Calculated properties

| compound | space group | functional | result | measured |
|---|---|---|---|---|
| Ti₃VS₄ | P2/m, #10 | DFT (r2SCAN) | plasma frequency 2.51 eV; Fermi velocity v_F (rms) 2.56 ×10⁵ m/s; ρ·λ 21.6 ×10⁻¹⁶ Ω m²; lowest Drude plasma frequency 2.27 eV; max. plasma freq. 2.70 eV; product of resistivity and electron mean free path along the most favourable axis 18.6 ×10⁻¹⁶ Ω m² | - |
| KLuSe₂ | R3̄m, #166 | r2SCAN+rVV10 shifted to the HSE06 gap | refractive index at 589 nm (E ⊥ c) 2.46; index of refraction for c-polarized light (589 nm) 2.30 | - |
| Sc₆PS₄ | Cmcm, #63 | DFT (r2SCAN) | formation energy -1.8 eV atom⁻¹ | - |
| AuInTe₂ | I4̄2m, #121 | r2SCAN+rVV10 shifted to the HSE06 gap | refractive index at 589 nm (E ⊥ c) 3.50; index of refraction for c-polarized light (589 nm) 3.54 | AuInTe2 (amorphous): refractive index = 3.8 (film, at 650 nm); AuInTe2 (chalcopyrite, I-42d): refractive index = 3.3 (film, at 650 nm) |
| EuRuB4 | Pbam | DFT (r2SCAN) | Eu 5d PDOS at E_F (states/eV/Eu atom) 0.11; Eu 4f PDOS at E_F (states/eV/Eu atom) 1.51; Ru 4d PDOS at E_F (states/eV/Ru atom) 0.54; B 2p PDOS at E_F (states/eV/B atom) 0.091 | - |
| Sr₂Co₂O₅ | Cm, #8 | r2SCAN+U | E_hull 57 meV atom⁻¹; density 4.96 g/cm3 | - |
| BiMnPaO₆ | P312, #149 | r2SCAN+U | magnitude of the spin contribution to the manganese magnetic moment in the presence of SOC 2.62 μB | - |
| C8H6CdClN3O3S | P21 | r2SCAN+rVV10 | bulk modulus K 27 GPa | - |
| ThCo | Cmcm, #63 | DFT (r2SCAN) | Th 6d PDOS at E_F (states/eV/Th atom) 0.49; Th 5f PDOS at E_F (states/eV/Th atom) 0.17; Co 3d PDOS at E_F (states/eV/Co atom) 0.39 | - |
| ScRh₂Si₂ | I4/mmm, #139 | DFT (r2SCAN) | Bader volume averaged over Sc sites 11.4 Å³; Bader volume averaged over Rh sites 19.0 Å³; Bader volume averaged over Si sites 13.7 Å³ | - |
| C₁₀H₁₀O₆ | C2/c, #15 | r2SCAN+rVV10 | formation energy -0.5 eV atom⁻¹ | - |
| C14 LuMg₂ | - | DFT (r2SCAN) | mean atoms-in-molecules (AIM) charge on Lu 0.80 e | - |
| HfTi₅Pt₆ | Cmmm, #65 | DFT (r2SCAN) | magnitude of the spin contribution to the hafnium magnetic moment in the presence of SOC 0.15 μB; net spin magnetic moment including spin–orbit interaction 0.10 μB per formula unit | - |
| Li9Fe3O2F14 | P-1 | r2SCAN+U | E_hull 52 meV atom⁻¹; density 3.09 g/cm3 | - |
| Sr₂PdGe | Amm2, #38 | DFT (r2SCAN) | C44 22.2 GPa; C55 15.4 GPa; C66 7.4 GPa | - |
| Cs6SI2Br2 | C2/m | r2SCAN+rVV10 | formation energy -1.7 eV atom⁻¹ | - |
| KInGe₂Cl₈ | P1̄, #2 | r2SCAN+rVV10 | main component V_zz of the EFG tensor at K -1.90 ×10²¹ V/m²; EFG asymmetry parameter η at the K site 0.33; magnitude of e²qQ/h at the K site 2.77 MHz; highest NQR transition frequency for K 1.41 MHz; main component V_zz of the EFG tensor at In -13.3 ×10²¹ V/m²; EFG asymmetry parameter η at the In site 0.17 | - |
| Ta₂FePdSn₂ | I4̄2d, #122 | DFT (r2SCAN) | effective mass of holes in the a–b plane 1.3 mₑ; m_h* along c 12 mₑ | - |
| NaUIBr₄ | C2/m, #12 | r2SCAN+U | effective hole mass 5° away from the [101] direction 15 mₑ | - |
| FrYbSe₂ | R3̄m, #166 | hybrid DFT (HSE06) | calculated bandgap energy 1.6 eV | - |
| CaMnF₆ | R3̄, #148 | r2SCAN+U | effective valence band density of states (300 K) 1e+21 cm^-3; separation of the two highest valence bands in the VBM spin channel 0.01 eV; energy distance to the opposite-spin VBM 0.35 eV | - |
| ScHfAg | Cmcm, #63 | DFT (r2SCAN) | optical reflectivity R at 450 nm 55 %; optical reflectivity R at 550 nm 53 %; optical reflectivity R at 633 nm 54 %; optical reflectivity R at 650 nm 53 % | - |
| La₂MnRh₃Sn₄ | P4̄m2, #115 | DFT (r2SCAN) | magnetization M 0.0 μB per atom | - |
| Pd₆PtZn₅ | Immm, #71 | DFT (r2SCAN) | number of 4d electrons per palladium atom in filled states 9.5; mean energy of the filled palladium 4d states measured from the Fermi level -3.00 eV; number of 5d electrons per platinum atom in filled states 9.3; mean energy of the filled platinum 5d states measured from the Fermi level -2.70 eV; number of 3d electrons per zinc atom in filled states 10; mean energy of the filled zinc 3d states measured from the Fermi level -7.26 eV | - |